First-principles data

- CrIr₄, (110) slab, thickness ≈ 8 Å, indexed as {210} in the underlying cubic cell: PBEsol lattice parameter along the a axis 3.772 Å, lattice constant b 8.465 Å, nearest-neighbor distance averaged over all atoms 2.546 Å, distance between the outermost atomic planes 7.240 Å
- hP12-WB₂, yttrium-on-tungsten substitution, Y doping level: 6.25%: r²SCAN lattice parameter along the a axis 3.021 Å, unit-cell parameter c 14.12 Å, average distance from the dopant site to its 10 nearest neighbors 2.444 Å, relative variation of the volume per atom 1.807 %